Simulation summary

Crystal & Space group & Case & Functional & Remark & Result \\
\hline
Y$_3$PdIn$_2$Al$_3$ & P31m & neutral B interstitial, 27-atom supercell & r2SCAN+rVV10 & - & density of states within about 0.4 eV of the Fermi level 0.341 states/eV per atom \\
TaNbN & P$\bar{3}$m1 & W replacing Nb, 1 of 8 replaced & DFT-r2SCAN & - & density of states within about 0.4 eV of the Fermi level 0.439 states/eV per atom \\
WCo$_4$Al & P$\bar{3}$m1 & - & DFT-PBEsol & - & density of states within about 0.4 eV of the Fermi level 1.322 states/eV per atom; spin polarisation near the Fermi level -5.51 %; largest spin moment on one atom 0.628 μB \\
CaCu$_6$As$_2$ & P4/mmm & neutral As vacancy defect, 36-atom supercell & r2SCAN+D4 & - & density of states within about 0.4 eV of the Fermi level 0.294 states/eV per atom \\
NbPd$_6$Zn & P4/mmm & neutral Pd vacancy defect (next to 2 Nb, 8 Pd and 2 Zn), 32-atom supercell & r2SCAN-L & - & density of states within about 0.4 eV of the Fermi level 0.457 states/eV per atom \\
Mg$_5$Al$_9$ & R$\bar{3}$m & neutral interstitial Mg, 56-atom supercell & HISS & - & density of states within about 0.4 eV of the Fermi level 0.330 states/eV per atom \\
W$_3$Rh$_5$ & Amm2 & Re replacing W (site 1 of 3), 1 of 12 replaced & DFT-HSE06 & - & density of states within about 0.4 eV of the Fermi level 0.551 states/eV per atom \\
gamma-Ti$_3$O$_5$ & - & - & MVS & doubtful: the average over energy may be far from the value at the Fermi level itself, and can even change the other way & density of states within about 0.4 eV of the Fermi level 0.693 states/eV per atom \\
Ge$_3$Si$_6$C & Imm2 & neutral Ge vacancy defect (site 3 of 3), 50-atom supercell & DFT-PBEsol & doubtful: the average over energy may be far from the value at the Fermi level itself, and can even change the other way & density of states within about 0.4 eV of the Fermi level 0.094 states/eV per atom \\
Ta$_2$GaC MAX phase & P6$_3$/mmc & - & DFT (LDA) & - & density of states within about 0.4 eV of the Fermi level 0.356 states/eV per atom \\
Ta$_3$GeN & Cmcm & - & DFT-r2SCAN & - & density of states within about 0.4 eV of the Fermi level 0.400 states/eV per atom \\
TiNb$_3$ & P4/mmm & - & HISS & - & density of states within about 0.4 eV of the Fermi level 1.213 states/eV per atom \\
SnSi15 & P3m1 & - & DFT-HSE06 & - & density of states within about 0.4 eV of the Fermi level 0.039 states/eV per atom \\
SnTe$_2$ & P$\bar{3}$m1 & - & rVV10 & doubtful & density of states within about 0.4 eV of the Fermi level 0.636 states/eV per atom \\
CaYIr$_4$ & F$\bar{4}$3m & - & OFR2 & - & density of states within about 0.4 eV of the Fermi level 0.795 states/eV per atom \\
WCrCo$_2$ & P4/mmm & - & DFT-r2SCAN & - & density of states within about 0.4 eV of the Fermi level 0.781 states/eV per atom \\